Simulation summary

1. Ca3Ru2O7 (space group Cmc2_1, orthorhombic), bands: r2scan, kelvin: 600: r²SCAN+DMFT on the frontier bands at 600 K, paramagnetic calculated electronic gap of the paramagnetic phase from dynamical mean-field theory applied to the frontier bands 0.0 eV, persistent local magnetic moment along one axis in the paramagnetic state (frontier-band DMFT) 1.9 Bohr magnetons
2. MgV2O5 (space group Cmcm), bands: r2scan, kelvin: 600: r²SCAN+DMFT on the frontier bands at 600 K, paramagnetic calculated electronic gap of the paramagnetic phase from dynamical mean-field theory applied to the frontier bands 3.5 eV, persistent local magnetic moment along one axis in the paramagnetic state (frontier-band DMFT) 1 Bohr magnetons
3. GdTiO3 (space group Pnma, orthorhombic), bands: r2scan, kelvin: 600: r²SCAN+DMFT on the frontier bands at 600 K, paramagnetic calculated electronic gap of the paramagnetic phase from dynamical mean-field theory applied to the frontier bands 1.7 eV, persistent local magnetic moment along one axis in the paramagnetic state (frontier-band DMFT) 1 Bohr magnetons
4. Ga4VO8 (space group C2/m, monoclinic), u: 3.7, j: 0.46, bands: r2scan, kelvin: 600: r²SCAN+DMFT on the frontier bands at 600 K with U = 3.7 eV and J = 0.46 eV, paramagnetic calculated electronic gap of the paramagnetic phase from dynamical mean-field theory applied to the frontier bands 2.2 eV, persistent local magnetic moment along one axis in the paramagnetic state (frontier-band DMFT) 1 Bohr magnetons